reaction Ir(EtCp)(CO)2* → Ir(CO)2* + (EtCp)* on Ir(111) precovered with 5.6 NH per nm², supercell area of 1.61 nm² by harmonic transition-state theory on optB88-vdW//rev-vdW-DF2 (remark: the same calculation in rev-vdW-DF2 missed its lab check on clean surfaces' barriers; the layer rearranges into a higher form than its reference, and a lower one may exist; an adsorbate's ring lies on the surface, and has nearly left its metal; the layer has a lower arrangement that the search missed; the barrier may be too high, as the path starts above the reactants' lowest state; the search may have missed a lower arrangement of the layer; no saddle, and the path may rise further; may be too fast, as any rise to the separated fragments isn't counted) → 200 °C forward rate constant, log10(k/s⁻¹) 5.7, 300 °C forward rate constant, log10(k/s⁻¹) 7.0, 400 °C forward rate constant, log10(k/s⁻¹) 8.0
CH3CH(CH3)OH* → CH3CH(CH3)O* + H* on Rh(111) with 1.3 hfac ligands per nm² preadsorbed, 1.57 nm² cell, hfac: hexafluoroacetylacetonate by harmonic transition-state theory on r2SCAN+rVV10//rev-vdW-DF2 (remark: the same calculation in rev-vdW-DF2 missed its lab check on clean surfaces' barriers; the barrier may be too high, as the path starts above the reactants' lowest state; the slab's lower magnetic state isn't used; may be too fast, as any rise to the separated fragments isn't counted) → 200 °C forward rate constant, log10(k/s⁻¹) 3.0, 300 °C forward rate constant, log10(k/s⁻¹) 4.9, 400 °C forward rate constant, log10(k/s⁻¹) 6.2